Formula & Space group & System & Method & Remark & Result \\
\hline
hydroxylated m-HfO$_{2}$($\bar{1}$11) with 2.3 terminal and 2.3 bridging OH groups per nm² & - & loss peak (mostly the O-H stretch of hydrogen-bonded OH bonded to two Hf) in the infrared difference spectrum (after less before, reacting groups only, field normal to the surface, 20 cm-1 line width) of the step O-H* + Ru(EtCp)(dmpd) → O-Ru(EtCp)* + Hdmpd (dmpd = 2,4-dimethylpentadienyl), simulation cell of 1.3 nm² & r²SCAN+rVV10 & such values missed their lab check in r2SCAN+rVV10; the product may have lower forms & harmonic wavenumber 3112 cm-1 \\
bare Rh(111) & - & band of the antisymmetric deformation of CH3 bonded to Al and Rh (the lower in wavenumber of 2 such; one mode per cell) at the reacting site before the step Cl* + AlMe2* → AlMe2Cl (earlier: AlMe2Cl monomer dissociates at its bond to Cl), 1.0 nm² cell & GGA-PBEsol & such values missed their lab check in r2SCAN+rVV10 & harmonic wavenumber 1328 cm-1 \\
clean GaAs(110) & - & band of the rock of CH3 bonded to N (mixed with the umbrella of CH3 bonded to Si; the higher in wavenumber of 2 such; one mode per cell) at the reacting site after the step SiMe3(NMe2) → SiMe3* + NMe2*, simulation cell of 1.4 nm² & r²SCAN+rVV10 & the product may have lower forms & harmonic wavenumber 1265 cm-1 \\
amorphous InGaZnO4 with 6.9 OH per nm² & - & band of the Ga-O stretch of OH bonded to Ga (mixed with the motion of the slab's own bonds; the higher in wavenumber of 2 such; one mode per cell) at the reacting site after the step O-H* + AlMe3 → O-AlMe2* + CH4, 1.2 nm² cell & GGA-PBEsol & such values missed their lab check in r2SCAN+rVV10; one small patch, and a learned potential made the glass; the product may have lower forms & harmonic wavenumber 655 cm-1 \\
zinc-blende GaP & F-43m & S on P's site next to interstitial H, charge 0, C3v symmetry, local vibrational mode: the 2nd highest of 3 found about its light atoms, a bend or wag of H across its bond to Ga, 2-fold degenerate & RPBE at r²SCAN's lattice & - & harmonic wavenumber for a supercell of 64 lattice sites with single-k-point sampling 780 cm-1 \\
bare InAs(110) & - & band of the Hf-Cl stretch of Cl bonded to Hf (the lower in wavenumber of 2 such; one mode per cell) at the reacting site after the step HfCl4 → HfCl3* + Cl*, 1.6 nm² cell & r²SCAN+rVV10 & noisy force constants; the product may have lower forms & harmonic wavenumber 355 cm-1 \\
AlN(10$\bar{1}$0) passivated with one NH$_{2}$ group on every outermost Al and one H atom on every outermost N & - & band of the rock of NH2 bonded to Al and Hf (one mode per cell) at the reacting site after the step N-H* + HfCl4 → N-HfCl3* + HCl, simulation cell of 0.9 nm² & GGA-PBEsol & the product may have lower forms; less sure, as it couples to atoms that were held & harmonic wavenumber 566 cm-1 \\
β-Si3N4(0001) with 6.0 NH2 and 6.0 NH per nm² & - & band of the symmetric N-H stretch of hydrogen-bonded NH2 bonded to Si (one mode per cell) at the reacting site after the step N-H* + Si(nPr)(OMe)3 → N-Si(nPr)(OMe)2* + MeOH, 1.5 nm² cell & rev-vdW-DF2 & such values missed their lab check in r2SCAN+rVV10; the product may have lower forms & harmonic wavenumber 3363 cm-1 \\
hafnium zirconate & Pc & yttrium replacing zirconium next to nitrogen replacing oxygen (Y$_\text{Zr}$–N$_\text{O}$), polar orthorhombic phase, Hf and Zr in alternate (001) planes, charge +2, at a 3-fold site of O, C1 symmetry, local vibrational mode: the only one & HSE06 at r²SCAN's lattice & its lab check passed, but had no case like this; the structure may be metastable in r2SCAN & harmonic wavenumber 998 cm-1 \\
α-cristobalite SiO$_{2}$(101) surface with 4.9 single silanol groups per nm² & - & band of the bend of OH bonded to Hf and Si (one mode per cell) at the reacting site after the step O-H* + HfI4 → O-HfI3* + HI, simulation cell of 1.6 nm² & rev-vdW-DF2 & such values missed their lab check in r2SCAN+rVV10; the product may have lower forms & harmonic wavenumber 1137 cm-1 \\
Si(100)-p(2×2) (clean, buckled dimers) & - & band of the C-C stretch of CH bonded to two C and Hf (mixed with the rock of CH3 bonded to N; the lower in wavenumber of 2 such; one mode per cell) at the reacting site after the step HfCp(NMe2)3 → Hf(C5H5)(NMe2)2* + NMe2*, simulation cell of 1.2 nm² & r²SCAN+rVV10 & the product may have lower forms & harmonic wavenumber 1143 cm-1; harmonic wavenumber after deuteration (H → D) 1083 cm-1 \\
cubic BAs & F-43m & C on As's site, charge -1, Td symmetry, local vibrational mode: the highest of 4, 3-fold degenerate & r²SCAN & may lie within the host's longitudinal optical band & harmonic wavenumber 751 cm-1; harmonic wavenumber for a supercell of 64 lattice sites with single-k-point sampling 729 cm-1 \\
clean Mo(110) & - & band of the In-C stretch of CH3 bonded to In (one mode per cell) at the reacting site after the step InMe3 → InMe2* + Me*, simulation cell of 1.1 nm² & rev-vdW-DF2 & such values missed their lab check in r2SCAN+rVV10; the product may have lower forms & harmonic wavenumber 471 cm-1 \\
C & Fd-3m & N on C's site next to Sn on C's site, charge -1, Cs symmetry, local vibrational mode: the only one, an asymmetric C-N-C stretch & RPBE at r²SCAN's lattice & - & harmonic wavenumber 1564 cm-1 \\
C-type yttrium(III) oxide & - & oxygen interstitial next to zirconium replacing yttrium (O$_\text{i}$–Zr$_\text{Y}$), charge -2, C1 symmetry, local vibrational mode: the highest of 2, mainly a stretch of Zr-O & r²SCAN & its lab check passed, but had no case like this & harmonic wavenumber 676 cm-1; harmonic wavenumber after ¹⁶O → ¹⁸O isotopic substitution of the defect's oxygen 665 cm-1 \\
wurtzite gallium mononitride & - & gallium vacancy next to boron replacing gallium (V$_\text{Ga}$–B$_\text{Ga}$), charge -3, C1 symmetry, further mode above the host's phonon bands: the 2nd highest of 2 calculated, largest on an N with 3 Ga as neighbours & r²SCAN & the defect has a further local mode, which wasn't calculated; further local modes may be missing & harmonic wavenumber 792 cm-1 \\